Calculated properties

Q: What does r²SCAN with HSE06 band edges give for a Li(Mg) center in Mg6TiO8 (Fm-3m, no. 225) (remark: further charges may be stable)?
A: The zero phonon line (electron capture at charge 0) is 4.20 eV, the relaxation energy (electron capture at charge 0) is 1.35 eV, the mean phonon energy (electron capture at charge 0) is 65 meV, the lower bound on the Huang Rhys factor (electron capture at charge 0) is 20.7, the classical barrier to nonradiative capture (electron capture at charge 0) is 1.50 eV and the emission peak if radiative (electron capture at charge 0) is 2.85 eV.

Q: What does r²SCAN with HSE06 band edges give for F on Se's site in Ga2GeSe (I-42d) (remark: further charges may be stable)?
A: The zero phonon line (hole capture at charge 0) is 0.60 eV, the relaxation energy (hole capture at charge 0) is 0.07 eV, the emission peak if radiative (hole capture at charge 0) is 0.54 eV and the emission width at 300 K (hole capture at charge 0) is 0.14 eV.

Q: What does r²SCAN+rVV10 with HSE06 band edges give for a V(Y) center in YBiSe3 (P2_1/m, no. 11) (remark: further charges may be stable)?
A: The zero phonon line (electron capture at charge +1) is 1.00 eV, the relaxation energy (electron capture at charge +1) is 0.87 eV, the mean phonon energy (electron capture at charge +1) is 13 meV, the lower bound on the Huang Rhys factor (electron capture at charge +1) is 69.0 and the classical barrier to nonradiative capture (electron capture at charge +1) is 0.00 eV.

Task: estimate the r²SCAN+rVV10 with HSE06 band edges result for a V(Se) center in PbSe (Cmcm, no. 63) (remark: further charges may be stable).
Answer: zero phonon line (hole capture at charge 0) 0.84 eV, relaxation energy (hole capture at charge 0) 0.29 eV, mean phonon energy (hole capture at charge 0) 11 meV, lower bound on the Huang Rhys factor (hole capture at charge 0) 26.5, classical barrier to nonradiative capture (hole capture at charge 0) 0.26 eV and emission peak if radiative (hole capture at charge 0) 0.55 eV

Q: What does r²SCAN with HSE06 band edges give for a Ge(i) center in Mg2GeO4 (Imma, no. 74) (remark: further charges may be stable)?
A: The zero phonon line (hole capture at charge +2) is 3.05 eV and the relaxation energy (hole capture at charge +2) is 2.55 eV.

Q: What does r²SCAN+rVV10 with HSE06 band edges give for a Se(As) center in GeSi2As3 (C2/m, no. 12) (Wyckoff position 4i (0.04, 0, 0.33))?
A: The zero phonon line (hole capture at charge 0) is 1.01 eV, the relaxation energy (hole capture at charge 0) is 0.36 eV, the mean phonon energy (hole capture at charge 0) is 18 meV, the lower bound on the Huang Rhys factor (hole capture at charge 0) is 20.6, the classical barrier to nonradiative capture (hole capture at charge 0) is 0.29 eV and the emission peak if radiative (hole capture at charge 0) is 0.65 eV.

Q: What does r²SCAN+rVV10 with HSE06 band edges give for a Te(i) center in Cd7ZnTe8 (F-43m, no. 216)?
A: The zero phonon line (electron capture at charge +1) is 1.29 eV, the relaxation energy (electron capture at charge +1) is 0.14 eV, the mean phonon energy (electron capture at charge +1) is 17 meV, the lower bound on the Huang Rhys factor (electron capture at charge +1) is 8.3, the classical barrier to nonradiative capture (electron capture at charge +1) is 2.32 eV and the emission peak if radiative (electron capture at charge +1) is 1.15 eV.

Q: What does r²SCAN with HSE06 band edges give for a V(O) center in HfTiO4 (I4_1/a, no. 88) (remark: further charges may be stable)?
A: The zero phonon line (hole capture at charge +1) is 3.48 eV, the relaxation energy (hole capture at charge +1) is 1.32 eV, the mean phonon energy (hole capture at charge +1) is 52 meV, the classical barrier to nonradiative capture (hole capture at charge +1) is 0.88 eV, the emission peak if radiative (hole capture at charge +1) is 2.16 eV and the emission width at 300 K (hole capture at charge +1) is 0.71 eV.

Task: estimate the r²SCAN with HSE06 band edges result for a Mg(Al) center in Al2Sn(BO3)2F2 (I4_1/amd, no. 141) (remark: further charges may be stable).
Answer: zero phonon line (electron capture at charge 0) 3.68 eV, relaxation energy (electron capture at charge 0) 1.19 eV, mean phonon energy (electron capture at charge 0) 66 meV, lower bound on the Huang Rhys factor (electron capture at charge 0) 18.0, classical barrier to nonradiative capture (electron capture at charge 0) 1.31 eV and emission peak if radiative (electron capture at charge 0) 2.49 eV

Q: What does r²SCAN with HSE06 band edges give for a C(i) center in 4H-SiC?
A: The zero phonon line (hole capture at charge 0) is 1.60 eV, the relaxation energy (hole capture at charge 0) is 0.47 eV, the mean phonon energy (hole capture at charge 0) is 110 meV, the lower bound on the Huang Rhys factor (hole capture at charge 0) is 4.3, the classical barrier to nonradiative capture (hole capture at charge 0) is 0.67 eV and the emission peak if radiative (hole capture at charge 0) is 1.12 eV.

Q: What does r²SCAN+rVV10 with HSE06 band edges give for Ba on Cs's site in Cs2NaErCl6 (Fm-3m) (remark: further charges may be stable)?
A: The zero phonon line (hole capture at charge 0) is 5.40 eV, the relaxation energy (hole capture at charge 0) is 1.15 eV, the mean phonon energy (hole capture at charge 0) is 19 meV, the lower bound on the Huang Rhys factor (hole capture at charge 0) is 59.5, the classical barrier to nonradiative capture (hole capture at charge 0) is 3.93 eV and the emission peak if radiative (hole capture at charge 0) is 4.25 eV.

Q: What does r²SCAN with HSE06 band edges give for a F(O) center in fergusonite LuTaO4 (C2/c, no. 15) (8f lattice site located at 0.16, 0.29, 0.66)?
A: The zero phonon line (hole capture at charge 0) is 4.39 eV, the relaxation energy (hole capture at charge 0) is 0.99 eV, the mean phonon energy (hole capture at charge 0) is 73 meV, the lower bound on the Huang Rhys factor (hole capture at charge 0) is 13.5, the classical barrier to nonradiative capture (hole capture at charge 0) is 2.93 eV and the emission peak if radiative (hole capture at charge 0) is 3.40 eV.